Computed values

Task: estimate the DFT-HSE06 result for the neutral lead self-interstitial (Pb_i) in rhombohedral Ca2ZrPbO6 (space group No. 146) (40-atom supercell).
Answer: greatest distance moved by any host atom 0.788 Å

Task: estimate the DFT-PBEsol result for the (110) surface of cubic NiCuTe (space group No. 216) (8.2 Å slab).
Answer: nearest-neighbor distance averaged over all atoms 2.427 Å, vertical distance between the film's topmost and bottommost nuclei 6.618 Å and minimum distance between any two atoms 2.387 Å